DFT results

compound  space group  functional  ΔE_f [eV atom⁻¹]
Bi₃IO₄  P2/c, No. 13  r2SCAN+rVV10  -1.27